LaHoTi2O5S2 [I4mm, tetragonal] by r²SCANh (remark: 4f levels left out) → computed bandgap 1.74 eV
Be6Si5O12 [I-43m, cubic] by GGA-PBEsol → computed bandgap 4.76 eV
KZnGa3P4 [R3m, rhombohedral] by G0W0 with spin-orbit coupling → computed bandgap 1.67 eV
Zn3BeS4 [P6_3mc, hexagonal] by HSE → computed bandgap 4.03 eV
ordered Na2ZnSn0.5Ge0.5S4 [P1, triclinic] by r²SCAN+rVV10 → computed bandgap 2.59 eV
Y2W3O12 [C2/c, monoclinic] by r²SCAN0 → computed bandgap 6.98 eV
AlSb by DD-r²SCANH with spin-orbit coupling → computed bandgap 1.68 eV; vs measured: band gap 1.58 eV (indirect)
Zn2Be3Si5N10 [Pna2_1, orthorhombic] by HSE → computed bandgap 6.29 eV
La8BiP6S [Fm-3m] by r²SCAN → computed bandgap 0.00 eV
Cs4HfSe4 [P-43n, cubic] by HSE → computed bandgap 3.70 eV
Ba2CuO4 [I4/mmm, tetragonal] by r²SCAN → computed bandgap 0.00 eV
Cs3Rb6Tl3Re12Te29Se [R3, rhombohedral] by HSE → computed bandgap 1.61 eV